DFT results

Formula  Space group  Case  Functional  Remark  Result
hydroxylated α-Al2O3(0001) termination with 15.3 μ-OH/nm²  -  Cl atom (in CH3AlCl; bonded to Al; accepting an H bond from O) of the adsorbed product of the step O-H* + AlMe2Cl → O-AlMeCl* + CH4, at a coverage of 0.73/nm²  r²SCAN on r²SCAN+rVV10 geometries  the product may have lower forms  ground-state Bader charge of Cl -0.82 e; Bader charge on Cl in the core-hole state, including the charge of the hole 0.00 e; number of electrons gained by the adsorbate on core-hole formation from Bader analysis, which overestimates the charge transfer 0.14
the aqueous oxidation of the Si-H bond of SiH(GeH3)F-H (a cluster model of SiGe) by peracetic acid  -  3 further explicit waters, etchant at 1 mol/L, multistep oxidation  r²SCAN-D4/SMD//B3LYP-D4  this method missed its lab check  Gibbs free energy barrier at 25 °C (largest rise from the reactants or any preceding minimum) 43.0 kJ/mol; log₁₀(k_TST/s⁻¹) per bond (25 °C, [etchant] = 1 M) 5.3
low-density amorphous InGaZnO4 (5.53 g/cm³)  -  O atom (bonded to 2 In, 1 Ga and 1 Zn at 1.85 to 2.47 Å), sample 3, generated by quenching, no defect introduced  r²SCAN  such values missed their lab check; a learned potential made the glass  ¹⁷O quadrupole coupling constant (C_Q) 5.05 MHz; asymmetry parameter η of the electric field gradient tensor 0.41
cubic NZr  #225  free-standing [100] nanowire (d = 0.78 nm), 18-atom Zr9N9 repeat unit  RPBE on rescaled r²SCAN geometries  -  N(E_F) 0.549 states/(eV atom)
isolated system of one neutral chlorine atom and one neutral argon atom  -  head-on approach along the lowest potential curve found, at the stated c.m. energy  scalar-relativistic PBE0  not checked against measurements  closest-approach distance at 1000 eV 0.4472 Å; closest-approach distance at 3000 eV 0.2864 Å
W2CoB2  Immm  (011) top surface, current in that plane and perpendicular to [100], single crystal with fully diffuse surfaces  r²SCAN + a Boltzmann size-effect model  not checked against measurements; its bulk resistivity comes from a calculation that missed its lab check  resistivity at 295 K for a film thickness of 5 nm 34.3 uOhm cm; resistivity at 295 K for a film thickness of 10 nm 28.0 uOhm cm; resistivity at 295 K for a film thickness of 20 nm 24.7 uOhm cm
fluorosilicate glass (SiOF) with 7% F (modelled as Si36F8O68)  -  reaction Si-O + HCl → Si-Cl + H-O of one molecule with one Si-O bond, at one 1.62 Å bond picked as typical, with the attacked Si bonded to 4 O, and the leaving O to 2 Si at an angle of 142° to the bond  PBE0-D3(BJ) on r²SCAN+rVV10 geometries  barely checked against measurements; the glass is a bond-switching model; probably about 0.2 eV too low, to judge by coupled cluster on molecules; the highest of 2 saddles  energy of the transition state with respect to the separated reactants (free molecule and glass) 1.68 eV; E_act with respect to the molecule's most favorable state next to the bond 2.12 eV
monoclinic ZrO2(001) film on an amorphous SiO2 substrate  -  Zr atom (bonded to 6 O at 1.91 to 2.22 Å; 1.7 Å into the monoclinic ZrO2 from the interface) in a stack  PBEsol ΔSCF on HSE06 geometries  atoms' shifts narrowly missed their lab check; one small model of the interface  Zr 3d BE shift vs. the mean BE inside m-ZrO2 -0.26 eV; initial-state part of the Zr 3d shift (relative to the mean line inside the monoclinic ZrO2) -0.46 eV; final-state (screening) part of the Zr 3d shift (relative to the mean line inside the monoclinic ZrO2) 0.20 eV
the gas-phase reaction Ru(C2H5)Cp(CO) + HOSiH2OSiH2OH → RuH(OSiH2OSiH2OH)(C2H5)Cp(CO)  -  second reactant: a molecular model of a pair of neighbouring silanols; surface modeled: silica  PW6B95-D3(BJ)//ωB97X-D3(BJ)  not checked against measurements; a species has a lower, rearranged form  298 K reaction enthalpy 25.7 kJ/mol
amorphous In-Ga-Zn oxide (In:Ga:Zn = 2:2:1)  -  O atom (bonded to 1 In, 1 Ga and 1 Zn at 1.82 to 2.11 Å), defect-free, quenched sample 6  LAK on r²SCAN geometries  such values missed their lab check; a learned potential made the glass  ¹⁷O quadrupole coupling constant (C_Q) -3.01 MHz
the gas-phase dissociation Zr(NMe2)(OH) → Zr(OH) + NMe2  -  -  r²SCAN-D4//ωB97X-D3(BJ)  not checked against measurements; a ground state's spin is unsure  bond cleavage energy at 0 K 3.73 eV
SiCl2N(C(CH3)(NCH3))(CH3)/Si-terminated CoSi2(111)  -  -  rev-vdW-DF2  -  minimum adsorbate–surface N–Si distance 1.89 Å; minimum adsorbate–surface Si–Co distance 2.22 Å; shortest bond from adsorbate Si to surface Si 2.88 Å; largest C-N bond length inside the adsorbate 1.47 Å; C–C bond length in the adsorbate 1.50 Å; N-Si bond length of the adsorbed species 1.85 Å